Computed values

Formula  Space group  System  Theory  Remark  Result
trigonal HgMn2Mg3Te6  P3m1, no. 156  -  MACE-MPA-0 (machine-learned potential)  not the ground state  lowest zone-center optical phonon frequency (negative if imaginary) 18.71 cm⁻¹
Pd2AgSn2  P-3m1  -  WC  -  lowest zone-center optical phonon frequency (negative if imaginary) 82.22 cm⁻¹
triclinic ScCsGeBr3Cl3  P1, no. 1  on the lattice of RbScGeBr3Cl3  GGA-PBEsol  -  lowest zone-center optical phonon frequency (negative if imaginary) 19.90 cm⁻¹; mean high-frequency relative permittivity 3.672; mean long-wavelength refractive index 1.916
CdO  Fm-3m  +2.4% biaxial strain in the (001) plane  PET-OMat-S (machine-learned potential)  -  lowest zone-center optical phonon frequency (negative if imaginary) 164.7 cm⁻¹
tetragonal Ag4NaCl5  I4/mmm, no. 139  +1.5% uniaxial strain along [001]  GGA-PBEsol  -  lowest zone-center optical phonon frequency (negative if imaginary) 21.44 cm⁻¹
cubic tin disulfide  Fd-3m, no. 227  -2.4% uniaxial strain along [001]  CHGNet 0.3.0 (machine-learned potential)  -  lowest zone-center optical phonon frequency (negative if imaginary) 57.51 cm⁻¹
tetragonal PdAgTi4Zr6  I4/mmm, no. 139  -  GGA-PBEsol  -  lowest zone-center optical phonon frequency (negative if imaginary) 55.36 cm⁻¹
monoclinic ordered Hf2In0.5Ga0.5  C2/m, no. 12  -  r²SCAN  -  lowest zone-center optical phonon frequency (negative if imaginary) 43.19 cm⁻¹
orthorhombic CuSrO2  -  -3% biaxial strain in the (010) plane, other dimensions held  r²SCAN  -  lowest zone-center optical phonon frequency (negative if imaginary) 76.39 cm⁻¹
tetragonal Al2CuMo  P4/mmm, no. 123  -  GGA-PBEsol  -  lowest zone-center optical phonon frequency (negative if imaginary) 166.3 cm⁻¹
trigonal LiCsTeCl6  P312, no. 149  at 2 GPa  GGA-PBEsol  -  lowest zone-center optical phonon frequency (negative if imaginary) 27.82 cm⁻¹; mean high-frequency relative permittivity 3.395; mean long-wavelength refractive index 1.843; double refraction (ne − no) -0.121
cubic W2TaTi  F-43m, no. 216  -  EAM (force field)  -  lowest zone-center optical phonon frequency (negative if imaginary) 153.3 cm⁻¹
tetragonal Cd2AsI  I-42d, no. 122  at 2 GPa  CAM-B3LYP  -  lowest zone-center optical phonon frequency (negative if imaginary) 30.04 cm⁻¹
monoclinic sulfuric acid  C2/c, no. 15  at 6 GPa  r²SCAN+D3(BJ)  -  lowest zone-center optical phonon frequency (negative if imaginary) 44.47 cm⁻¹
rhombohedral InPd3Sr2  R-3m, no. 166  on the lattice of Ca2Pd3In  HSEsol  -  lowest zone-center optical phonon frequency (negative if imaginary) 77.34 cm⁻¹
YPt2Ag3  Imm2  -  GGA-PBEsol  -  lowest zone-center optical phonon frequency (negative if imaginary) 26.57 cm⁻¹; dimensionless electron–phonon coupling λel-ph 0.295; mean free path of electrons at room temperature 8.895 nm
orthorhombic Pt4PdLa  Cmmm, no. 65  -  HSE06  -  lowest zone-center optical phonon frequency (negative if imaginary) 30.95 cm⁻¹
monoclinic HgCd2Se3  Cc, no. 9  +1.5% biaxial strain in the (001) plane, other dimensions held  MACE-MPA-0 (machine-learned potential)  -  lowest zone-center optical phonon frequency (negative if imaginary) 27.30 cm⁻¹
trigonal Pd2SrBaP2  P-3m1, no. 164  -  HSE06  -  lowest zone-center optical phonon frequency (negative if imaginary) 72.05 cm⁻¹
cubic RhNb3  Fm-3m, no. 225  -  GGA-PBEsol  -  lowest zone-center optical phonon frequency (negative if imaginary) 170.9 cm⁻¹
trigonal Ga3Sr3Ge2SbO14  P321, no. 150  -  HSE06  -  lowest zone-center optical phonon frequency (negative if imaginary) 45.82 cm⁻¹
GaTaO4  Cmmm  +3% uniaxial strain along [100]  r²SCAN  -  lowest zone-center optical phonon frequency (negative if imaginary) 109.9 cm⁻¹; average κL at room temperature 15.88 W/(m K); orientation-averaged phonon thermal conductivity at room temperature for isotopically pure material 15.92 W/(m K)
monoclinic BiPb6Ca3Sb2  C2/m, no. 12  -  GGA-PBEsol  -  lowest zone-center optical phonon frequency (negative if imaginary) 24.81 cm⁻¹
monoclinic Cd2BN2Cl  C2/c, no. 15  -  GGA-PBEsol  -  lowest zone-center optical phonon frequency (negative if imaginary) 34.83 cm⁻¹; mean high-frequency relative permittivity 4.386; mean long-wavelength refractive index 2.094